* CdCr$_4$Se$_8$ in F$\bar{4}$3m: DFT (r2SCAN) net spin moment 0.77 Bohr magnetons per atom
* BaVOF$_4$ in Fdd2: r2SCAN+U net spin moment 0.14 Bohr magnetons per atom
* K4Ac3PuTe8 in R-3m: r2SCAN+rVV10 net spin moment 0.31 Bohr magnetons per atom
* CaRuO4 in Pbcn: DFT (r2SCAN) net spin moment 0.00 Bohr magnetons per atom
* Co$_2$FeF$_8$ in Fmm2: r2SCAN+U net spin moment 0.00 Bohr magnetons per atom
* Zr2Co6B in Fm-3m: DFT (r2SCAN) net spin moment 0.32 Bohr magnetons per atom
* La4N in Pm-3m: r2SCAN+rVV10 net spin moment 0.00 Bohr magnetons per atom
* Ti4VSe8 in C2/m: DFT (r2SCAN) net spin moment 0.00 Bohr magnetons per atom